compound	symmetry	case	theory	remark	magnetic moment [Bohr magnetons per atom]	measured
paramontroseite vanadium(IV) oxide	-	+1% biaxial strain in the (001) plane	hybrid DFT (HSE06)	-	0.33	-
TaTi3CN3	P3m1, No. 156	on the lattice of TaW3CN3	DFT (LDA)	-	0.02	-
Fe5Ni	P4/mmm	-3% uniaxial strain along [001]	DFT (LDA)	not the ground state	2.17	-
LiFeF4	Cmmm, No. 65	-	DFT (LDA)	-	0.00	-
Fe2Ni3Cu	P4/mmm, No. 123	-	rev-vdW-DF2	-	1.09	-
L12 FePd3	Pm-3m, No. 221	at 7.5 GPa	WC	-	1.08	FePd3 (Cu3Au type, Pm-3m) at ambient pressure: saturation moment per atom 1.1 μB (polycrystal, atomically ordered, extrapolated to 0 K, magnetisation)
HfVSe3Te	P3m1	-	HSE06+D3(BJ)	-	0.18	-
FeRh2In	P4/mmm, No. 123	-3% uniaxial strain along [100]	hybrid DFT (HSE06)	-	1.28	-
MnCu8	I4/mmm	on the lattice of MnPt8	hybrid DFT (HSE06)	-	0.52	-
MgVO3	Cmcm, No. 63	-3% uniaxial strain along [001], other dimensions held	r²SCAN+SOC	-	0.20	-
VRhSb	F-43m, No. 216	at 7.5 GPa	hybrid DFT (HSE06)	-	0.37	-
Fe2Ga2S5	P-3m1, No. 164	+2.4% uniaxial strain along [11-20]	optB86b-vdW	not the ground state	0.82	-
NbCoMo4	Cmmm, No. 65	-	TM	-	0.33	-
Fe3CoPt2	P4/mmm, No. 123	-	DFT (r2SCAN)	-	2.02	-
VAu5	P2/m, No. 10	-0.75% biaxial strain in the (001) plane	HSEsol	-	0.00	-
Ta3Ti2CN4	P3m1, No. 156	-	DFT-PBEsol	-	0.07	-